First-principles data

Compound & Symmetry & Method & Result \\
\hline
Cu$_{2}$Ga$_{3}$La$_{2}$ & C2/m, no. 12 & DFT-r2SCAN & orbital-resolved DOS at E$_{F}$ for La 5d (eV⁻¹ per La atom) 0.82; orbital-resolved DOS at E$_{F}$ for La 4f (eV⁻¹ per La atom) 0.098; orbital-resolved DOS at E$_{F}$ for Cu 3d (eV⁻¹ per Cu atom) 0.12; orbital-resolved DOS at E$_{F}$ for Ga 4s (eV⁻¹ per Ga atom) 0.033; orbital-resolved DOS at E$_{F}$ for Ga 4p (eV⁻¹ per Ga atom) 0.48 \\
AuCo$_{2}$Ti$_{3}$ & P4/mmm, no. 123 & DFT-r2SCAN & orbital-resolved DOS at E$_{F}$ for Ti 3d (eV⁻¹ per Ti atom) 1.03; orbital-resolved DOS at E$_{F}$ for Co 3d (eV⁻¹ per Co atom) 0.27; orbital-resolved DOS at E$_{F}$ for Au 5d (eV⁻¹ per Au atom) 0.12 \\